Simulation summary

At the r²SCAN+rVV10 level, a top Sc atom (originally bonded to 5 O) carrying 3 hfac (the surface has 3 H on its O atoms) on bare bixbyite-type Sc2O3(111) (1.67 nm² cell) (remark: a state may be metastable; crowded by its periodic images) shows an atomic charge of Sc from Bader analysis of 2.12 e, a total Bader charge of the ligands of -2.61 e, a Sc atom outward displacement of 1.50 Å, a d_min(Sc–surface) of 1.93 Å and a Nb(Sc–surface), remaining of 3. At the r²SCAN+rVV10 level, a top Sc atom (originally bonded to 5 F) carrying 3 OH (the surface has 3 F fewer) on ScF3(100) (5-fold-coordinated site) (1.62 nm² cell) (remark: includes a rearrangement of the surface) shows an atomic charge of Sc from Bader analysis of 2.23 e, a total Bader charge of the ligands of -2.01 e, a Sc atom outward displacement of 0.01 Å, a d_min(Sc–surface) of 2.03 Å and a Nb(Sc–surface), remaining of 3.